DFT results

Compound & Space group & Case & Functional & Bulk modulus [GPa] \\
\hline
MgPbSe$_2$ & P4/mmm & - & DFT (PBEsol) & 57 \\
Mn2Fe3Ge & P63/mmc & - & DFT (PBEsol) & 182 \\
Ba$_2$SnSTe$_2$Se & Immm & - & PET-MAD-S 1.6 (machine-learned potential) & 36 \\
A15 V3Sn & Pm-3n & - & HSE06 hybrid DFT & 186 \\
Ti$_3$Co$_4$Ag & R$\bar{3}$m & - & DFT (PBEsol) & 196 \\
MgLaPt$_2$Al$_2$ & P$\bar{3}$m1 & - & HSE06 hybrid DFT & 101 \\
trigonal Al$_6$Pt$_2$CoRu & P3m1, no. 156 & - & HSE06 hybrid DFT & 163 \\
BaAgAlF$_6$ & P312 & - & PET-MAD-S 1.6 (machine-learned potential) & 58 \\
CaSnS3 & Pm-3m & at 12 GPa & r2SCAN meta-GGA & 117 \\
Cu2Si2PBi3 & C2 & - & PET-MAD-S 1.6 (machine-learned potential) & 54 \\
GaAl$_4$BAs$_6$ & P3m1 & - & GFN1-xTB (tight binding) & 75 \\
Ta5Mn4Co & P4/mmm & - & DFT (PBEsol) & 251 \\
BaTl2Se2O8 & R-3m & - & DFT (PBEsol) & 37 \\
Pb4SnSTe4 & R-3m & - & PET-OMAD-S (machine-learned potential) & 42 \\
CaH$_2$Se$_2$ & P$\bar{3}$m1 & - & rVV10 & 18 \\
Mn$_2$Au$_4$Ni$_3$ & C2/m & - & PET-OMat-S (machine-learned potential) & 136 \\